Calculated properties

[PW91] rhombohedral AsP3Zn6 [#166]: DOS within ~0.2 eV of EF = 0.148 states/eV per atom
[PW91] vanadium diselenide, two-dimensional (2D) nanosheet: DOS within ~0.2 eV of EF = 0.476 states/eV per atom, spin polarization around the Fermi energy = 75.92 %, largest local magnetic moment (spin contribution) = 1.256 μ_B
[SCAN] tetragonal CHf2N2Nb [#107]: DOS within ~0.2 eV of EF = 0.283 states/eV per atom
[RPBE] Pt2NiCuAl5 [P3m1], at 1.5 GPa: DOS within ~0.2 eV of EF = 0.531 states/eV per atom
[PBE] trigonal MoSe4Sn [#164] (remark: doubtful): DOS within ~0.2 eV of EF = 0.287 states/eV per atom
[r2SCAN] monoclinic C4HfTa3 [#12]: DOS within ~0.2 eV of EF = 0.279 states/eV per atom
[r2SCAN] orthorhombic N3Nb2Zr [#71], (001)-plane biaxial strain: -2%: DOS within ~0.2 eV of EF = 0.292 states/eV per atom, total energy per atom referenced to zero strain = 15.54 meV per atom, ⟨σ∥⟩ (tension positive) = -11.29 GPa
[PBEsol] monoclinic CoGe4Ni2Pd [#6], [100] axis strained uniaxially by +1.5%: DOS within ~0.2 eV of EF = 0.309 states/eV per atom, total energy per atom referenced to zero strain = 0.796 meV per atom, σ_uniaxial (tensile > 0) = 1.525 GPa
[PBEsol] monoclinic Al2CoRu [#4]: DOS within ~0.2 eV of EF = 0.774 states/eV per atom
[PBE] orthorhombic GeSiZr2 [#47], lattice fixed to that of Ti2SiGe: DOS within ~0.2 eV of EF = 0.384 states/eV per atom, Fermi-surface average of vF = 5.985 10⁵ m/s
[PW91] delta-niobium nitride: DOS within ~0.2 eV of EF = 0.529 states/eV per atom, Fermi-surface average of vF = 7.908 10⁵ m/s
[PBE] S4SnTi, two-dimensional (2D) nanosheet: DOS within ~0.2 eV of EF = 0.138 states/eV per atom
[PBEsol] cubic Ge4SiSn3 [#215], (001)-plane biaxial strain: -1.2%: DOS within ~0.2 eV of EF = 0.028 states/eV per atom, total energy per atom referenced to zero strain = 2.553 meV per atom, ⟨σ∥⟩ (tension positive) = -1.220 GPa
[r2SCAN] orthorhombic MoSi6VW [#42], [100]–[010] shear strain: +2.25%: DOS within ~0.2 eV of EF = 0.318 states/eV per atom
[PBEsol] tetragonal AlC2HgSc6 [#123], -2.25% equibiaxial strain in (001), other strain components zero: DOS within ~0.2 eV of EF = 0.660 states/eV per atom, total energy per atom referenced to zero strain = 17.02 meV per atom, ⟨σ∥⟩ (tension positive) = -6.959 GPa
[PBE] orthorhombic NbSi2Ti [#25]: DOS within ~0.2 eV of EF = 0.599 states/eV per atom, Fermi-surface average of vF = 4.510 10⁵ m/s
[r2SCAN] tetragonal MnNi3Pt3Ru [#99], (001)-plane biaxial strain: +3%: DOS within ~0.2 eV of EF = 0.651 states/eV per atom, spin polarization around the Fermi energy = -46.26 %, largest local magnetic moment (spin contribution) = 3.965 μ_B
[LDA] WVSe3Te, sheet, on the lattice of WMoSe3Te: DOS within ~0.2 eV of EF = 0.718 states/eV per atom, largest local magnetic moment (spin contribution) = 0.000 μ_B
[LDA+SOC] trigonal MoSTaTe3 [#156], [1-100]–[0001] shear strain: +2.25%: DOS within ~0.2 eV of EF = 0.550 states/eV per atom
[PW91] orthorhombic As2Cl2CrZn3 [#35], [010]–[001] shear strain: +6.75%: DOS within ~0.2 eV of EF = 0.230 states/eV per atom, spin polarization around the Fermi energy = 94.63 %, largest local magnetic moment (spin contribution) = 3.691 μ_B
[PBEsol] IrNiGeSi [Pmc21], -1.5% uniaxial strain along [010], other dimensions held: DOS within ~0.2 eV of EF = 0.340 states/eV per atom, total energy per atom referenced to zero strain = 2.691 meV per atom, σ_uniaxial (tensile > 0) = -4.223 GPa
[r2SCAN] monoclinic Au2Ga3Ir2Sn3 [#6]: DOS within ~0.2 eV of EF = 0.258 states/eV per atom
[PBEsol] monoclinic Ag3PtSn4 [#10]: DOS within ~0.2 eV of EF = 0.364 states/eV per atom
[r2SCAN] orthorhombic HMoTi [#38], (001)-plane biaxial strain: -0.8%: DOS within ~0.2 eV of EF = 0.632 states/eV per atom, Fermi-surface average of vF = 4.297 10⁵ m/s
[optB88-vdW] AgAu2Sb [R-3m], at 4.5 GPa: DOS within ~0.2 eV of EF = 0.397 states/eV per atom
[r2SCAN] orthorhombic Si2Ta2TiZr [#38], pressurized to 3 GPa: DOS within ~0.2 eV of EF = 0.740 states/eV per atom
[r2SCAN] tetragonal BiCaFHg [#129], lattice fixed to that of CaCdBiF: DOS within ~0.2 eV of EF = 0.119 states/eV per atom
[PBE] D022 niobium trialuminide: DOS within ~0.2 eV of EF = 0.137 states/eV per atom, directionally averaged bare plasma frequency = 1.619 eV, in-plane Drude plasma frequency = 1.568 eV, unscreened plasma frequency along c = 1.715 eV, ρ0λ averaged over transport directions = 70.72 10⁻¹⁶ Ω m², bulk resistivity × MFP, basal plane = 78.25 10⁻¹⁶ Ω m²
[r2SCAN] tetragonal silver aluminate [#123], lattice fixed to that of AgGaO2 (remark: doubtful): DOS within ~0.2 eV of EF = 0.094 states/eV per atom
[PBEsol] rhombohedral CNa6Se [#166]: DOS within ~0.2 eV of EF = 0.478 states/eV per atom
[revPBE] Heusler MnNi2Sn: DOS within ~0.2 eV of EF = 0.645 states/eV per atom, Fermi-surface average of vF = 4.511 10⁵ m/s, spin polarization around the Fermi energy = -27.28 %, largest local magnetic moment (spin contribution) = 3.407 μ_B
[PBEsol] NbWS4, sheet, +4% biaxial strain in its plane: DOS within ~0.2 eV of EF = 0.389 states/eV per atom, total energy per atom referenced to zero strain = 44.73 meV per atom, average in-plane stress σ2D (+ tensile, − compressive) = 5.624 N/m